compound; space group; system; functional; remark; result; expt.
Cu3AlTe4; I-42m; neutral Cu vacancy (site 1 of 2), 32-atom cell, from the pure elements; PBEsol; -; formation energy 0.79 eV; -
V₂NAs(112̄0) slab; P6₃/mmc; 6.1 Å film; HSE06; -; work function 4.52 eV; -
WCrCo₂; P4/mmm; Hf_{W}, 1 in 8; r2SCAN-L; -; density of states within about 0.4 eV of the Fermi level 0.964 states/eV per atom; -
PdV₂Te₆; C2/m; nanosheet, 2 layers; r2SCAN+D3(BJ); -; "mean distance to the nearest neighbour 2.670 Å; height between the outermost atoms 9.852 Å; mean spacing of the layers 6.066 Å"; -
SrMg4; I4/m; (101) surface, 12.8 Å film; HSE06; -; theoretical band gap 0.00 eV; -
InGa3Sb4; R3m; neutral In-on-Ga antisite (site 6 of 6), 48-atom cell; revPBE0; -; "theoretical widest gap near the Fermi level 1.070 eV; theoretical gap between filled and empty levels 1.070 eV"; undoped Ga0.75In0.25Sb (alloy, F-43m): band gap = 0.5 eV (polycrystal, 300 K, electrical and optical)
Bi₂S₂Te; R3m; nanosheet, 1 layer; HSE06+D3; -; "mean distance to the nearest neighbour 2.882 Å; height between the outermost atoms 6.790 Å; lattice constant a 4.113 Å"; -
CaMgIn; Pnma; v_{Ca}[0], 24-atom cell; MS-B86bl; -; density of states within about 0.4 eV of the Fermi level 0.609 states/eV per atom; -
Rb2TeO2F4; I4/m; -; SevenNet-l3i5 (machine-learned potential); -; "shear modulus (Hill average) 5.97 GPa; Young's modulus (Hill average) 14.93 GPa; elastic constant C11 15.88 GPa; elastic constant C12 5.77 GPa; elastic constant C13 6.41 GPa; elastic constant C33 21.96 GPa"; -
RhGa₄Al; I4/mcm; Sn_{Al}, 1 in 4; r2SCAN; -; density of states within about 0.4 eV of the Fermi level 0.345 states/eV per atom; -
Ca₂PtAs₂; C2/m; -; r2SCAN+SOC; -; theoretical band gap 0.00 eV; -
MoAl; Fd3̄m; -; v2-sregTM; doubtful; mean Fermi velocity 4.443 10⁵ m/s; -
Nb₃V₂N₅; P6̄m2; As_{N} (next to 3 Nb and 3 V), 1 in 20; r2SCAN; -; substitution energy 4.76 eV; -
ordered Cd₀.₅Zn₀.₅S(0 1 0) slab; Pmc2₁; 13.8 Å film; HSE06; -; electron affinity 3.70 eV; -
Ti5V7; P-3m1; Ta substituting for Ti (next to 6 V), 1 in 15; r2SCAN; -; "lattice constant a 5.048 Å; lattice constant c 8.179 Å; mean distance from the doped site to its 6 nearest neighbours 2.626 Å; change in volume per atom 0.202 %"; -
VIr3In2; P4/mmm; (101) surface, 8.4 Å film; r2SCAN; doubtful: it includes the strain energy of another functional's geometry; surface energy 1.93 J/m2; -
Ca₂Cu₃Ga; P6₃/mmc; -; PET-MAD-S 1.6 (machine-learned potential); -; "elastic constant C44 23.95 GPa; Poisson's ratio (Hill average) 0.309; longitudinal speed of sound in a polycrystal 4.314 km/s; transverse speed of sound in a polycrystal 2.269 km/s; elastic Debye temperature 289.6 K"; -
Ru₈PbB₉; R3m; close pair; HSE12+SOC; doubtful: it includes the strain energy of another functional's geometry; interaction energy of the pair (negative for attraction) -3.721 eV; -
TlAsSe3; P21; -; PET-MAD-S 1.6 (machine-learned potential); -; lowest optical phonon at the zone centre (negative if imaginary) 21.00 cm⁻¹; -
V₂AgO₆; P1̄; -; PET-OMat-S (machine-learned potential); -; volume 14.6 Å³/atom; -
rutile ruthenium dioxide; -; Pd_{Ru}, 1 in 8; optB88-vdW; -; density of states within about 0.4 eV of the Fermi level 0.578 states/eV per atom; -
ordered In₀.₅Ga₀.₅Sb(1 0 0) slab; Pmn2₁; 11.1 Å film; PET-MAD-S 1.6 (machine-learned potential); -; surface energy 0.49 J/m2; -
Ba6PtAu2Zn; R3; neutral Au vacancy (next to 1 Zn), 30-atom cell; HSE03; -; density of states within about 0.4 eV of the Fermi level 0.740 states/eV per atom; -
BaAsF(0 0 1) slab; Cmcm; 4.3 Å film; r2SCAN+SOC; -; work function 3.51 eV; -
Fe₅Ga(0 1 0) slab; C2/m; 8.0 Å film; PBEsol; -; "density of states within about 0.2 eV of the Fermi level 0.874 states/eV per atom; spin polarisation near the Fermi level -19.41 %; largest spin moment on one atom 2.559 μB"; -
Ta8Cr; I4/mmm; (110) surface, 20.6 Å film; vdW-DF3-opt2; -; density of states within about 0.2 eV of the Fermi level 1.288 states/eV per atom; -
Ti₄Rh₅Al(1 1 0) slab; P4/mmm; 8.2 Å film; PBEsol; -; surface energy 2.24 J/m2; -
Hf4FeIr3; I4/mmm; neutral Ir-on-Hf antisite, 32-atom cell; r2SCAN; doubtful; net spin moment of the cell 7.297 μB; -
HgTl; -; thin film exposing the (110) face, about 11 Å thick; PBEsol+D3(BJ); doubtful; density of states within about 0.2 eV of the Fermi level 0.469 states/eV per atom; -
hexagonal tungsten disilicide; -; Ba_{W}, 1 in 9; vdW-DF-cx; -; theoretical gap between filled and empty levels 0.000 eV; -
MnCu₂In; Fm3̄m; Re_{Mn}, 1 in 8; r2SCAN+rVV10; doubtful; net spin moment of the cell 29.04 μB; -
Ti₂Ru₂NiAl; P3m1; -; r2SCAN+rVV10; -; density of states within about 0.4 eV of the Fermi level 0.720 states/eV per atom; -